First-principles data

With r²SCAN, we obtain for the Ru_Rh + O_i defect complex in rhodium metal in Fm-3m, cubic (supercell, N_sites = 108) a d(Ru–O) in the lowest-energy structure found of 1.91 Å.